First-principles data

LaAlS3 in R-3c, #167 by WC (remark: doubtful: the cell and its end members may not have kept one structure) -> ΔH_mix relative to La2S3 (R-3c) and Al2S3 (R-3c) -23.43 meV per atom